r²SCAN+rVV10 predicts that methoxo(methyl)bis(methylcyclopentadienyl)hafnium adsorbed on a full inhibitor layer of acetic acid (bound by AcOH → C2H3O2* + ½ H2; 7.6 per nm²) on bare Ru(0001) surface (1.57 nm² cell) has a nearest molecule-to-inhibitor H-H distance of 2.20 Å, a precursor Hf height above the top non-hydrogen atom of the undisturbed layer of 4.2 Å and a Q_Bader(adsorbate) of 0.00 e.

r²SCAN+rVV10 gives methoxo(methyl)bis(methylcyclopentadienyl)hafnium adsorbed on a full inhibitor layer of pyridine (bound by pyridine → C5H4N* + ½ H2; 4.7 per nm²), less one molecule per cell, on bare W(110) surface (1.48 nm² cell) (remark: the reference layer relaxed to a lower form) a nearest molecule-to-inhibitor H-H distance of 2.15 Å, a precursor Hf height above the top non-hydrogen atom of the undisturbed layer of 2.4 Å and a Q_Bader(adsorbate) of -0.01 e.

r²SCAN+rVV10 predicts that methoxo(methyl)bis(methylcyclopentadienyl)hafnium adsorbed on a full inhibitor layer of butanethiol (bound by BuSH → C4H9S* + ½ H2; 6.1 per nm²), less one molecule per cell, on bare Cu(111) surface (1.48 nm² cell) has a nearest molecule-to-inhibitor H-H distance of 2.11 Å, a precursor Hf height above the top non-hydrogen atom of the undisturbed layer of 2.5 Å and a Q_Bader(adsorbate) of 0.00 e.

r²SCAN+rVV10 gives bis(ethylcyclopentadienyl)ruthenium adsorbed on a full inhibitor layer of butylamine (bound by BuNH2 → C4H10N* + ½ H2; 5.6 per nm²), less one molecule per cell, on bare (100) face of TiN (1.78 nm² cell) a nearest molecule-to-inhibitor H-H distance of 2.30 Å, a precursor Ru height above the top non-hydrogen atom of the undisturbed layer of 2.2 Å and a Q_Bader(adsorbate) of 0.01 e.